Simulation summary

1. Mg3CTe (No. 221), point defect V(Te)[0], cell size N_atoms = 40: PBE calculated occupied-unoccupied gap 0.042 eV
2. cesium nickel trichloride (No. 194), point defect Cu(Ni), x_Cu = 25%: HSE06 calculated occupied-unoccupied gap 2.619 eV, net spin magnetisation per cell 7 μ_B, largest local magnetic moment (spin contribution) 1.650 μ_B
3. aluminum monoxycarbide (No. 46), point defect As(O) (site 2 of 2), substitution level 1/8: HSEsol calculated occupied-unoccupied gap 0.000 eV
4. GaSb (I-4m2), Se substituting for Sb, under +3% of biaxial strain in the (001) plane, 1 in 16: PBEsol calculated occupied-unoccupied gap 0.000 eV
5. Si6Ge5Sn (P3m1), neutral Ge interstitial, 36-atom cell: PBE calculated occupied-unoccupied gap 0.000 eV
6. SnSi2Ge3 (No. 1), point defect Ga(Sn) (site 2 of 2), substitution level 1/4: rev-vdW-DF2 calculated occupied-unoccupied gap 0.000 eV
7. SnZnSeTe (No. 160), point defect V(Se)[0], cell size N_atoms = 28: LDA calculated occupied-unoccupied gap 0.139 eV
8. CrAlO2Cl2 (No. 25), point defect Co(Cr), substitution level 1/4: r2SCAN+rVV10 calculated occupied-unoccupied gap 0.225 eV